Calculated properties

Q: What does optB88-vdW//rev-vdW-DF2 give for CoI₂ on the mixed cobalt/silicon-terminated CoSi (100) surface (remark: the same calculation in rev-vdW-DF2 missed its lab check)?
A: The adsorption energy ΔE_ads (exothermic negative) is -4.35 eV and the E_form (ref. Co(s), HI(g), H₂(g)) is -3.48 eV.